DFT results

Ag1 K1 Te1 in P4/nmm
functional: r2SCAN+rVV10
calculated Kane energy at the minimum direct band gap: 3.74 eV
calculated blueshift of the optical absorption onset from the electronic band gap: 0.09 eV

WReSb in F-43m
functional: r2SCAN
formation enthalpy: 0.31 eV/atom

Al1 Li1 O4 Si1 in P6422
functional: r2SCAN, of the electrons alone, at long wavelengths
Δn: 0.007
index of refraction (n): 1.517
measured: Al1 Li1 O4 Si1 (eucryptite): size of the birefringence = 0.014 (at 589 nm); Al1 Li1 O4 Si1 (α-eucryptite): refractive index = 1.572 (single crystal, at 589 nm, single value)

B1 Re2 in P-3m1
functional: r2SCANh
V/N: 11.9 Å³ per atom

Ba1 H1 Sn1 in Cmcm
functional: r2SCAN
formation enthalpy: -0.63 eV/atom

BiTeI in P3m1
functional: r2SCAN+rVV10
mass density: 6.67 g/cm3
energy relative to the most stable decomposition products: -31 meV/atom
atomization energy per atom: 2.58 eV/atom
measured: density = 6.91 g/cm³ (experimental density)

Ca1 O6 Rb2 Te2 in R-3m
functional: r2SCAN
clamped-ion permittivity ε∞ computed with the r2SCAN functional: 3.02

Cl6 Cr1 Cs2 Sn1 in I4/mmm
functional: HSE06
calculated electronic band gap: 1.00 eV

Be1 Br4 Mg1 in C2/m
functional: rev-vdW-DF2
mass density: 3.74 g/cm3
energy relative to the most stable decomposition products: 22 meV/atom

Ag1 O1 in P4/mbm
functional: r2SCAN
minimum principal-axis plasma energy ħω_p,min: 2.30 eV
solar absorptivity of a planar surface: 57 %
T_vis (daylight, 200 nm thick film): 3 %

BiNbSe2 in P-6m2
functional: r2SCAN+rVV10, from the optical spectrum
plasma frequency of the conduction electrons: 4.83 eV

H1 La1 Ni1 Si1 in P3m1
functional: r2SCAN
V/N: 16.1 Å³ per atom

Pt1 W3 in P21/m
functional: time-dependent LDA
main EELS peak energy (TDDFT): 26.3 eV

Hg1 O6 V2 in C2/m
functional: r2SCAN
mass density: 5.53 g/cm3
energy relative to the most stable decomposition products: -15 meV/atom
atomization energy per atom: 5.04 eV/atom

Br2 I4 W1 in C2/m
functional: rev-vdW-DF2
V/N: 33.7 Å³ per atom

K1 Na1 O3 Ti1 in C2/c
functional: r2SCAN
high-frequency dielectric constant ε∞: 3.14